Computed values

ωB97X-D3(BJ) gives the homogeneous gas reaction of Pt(CH3)2(CO)2 with N2O yielding PtO(CH3)2(CO)2 and N2 by transfer of an oxygen atom (remark: a species has a lower, rearranged form) a d(Pt–O) of the new bond in the first product of 1.82 Å, a MBO(Pt–O) for the new bond in the first product of 1.32 and a q_Pt (Hirshfeld, product 1) of 0.49 e.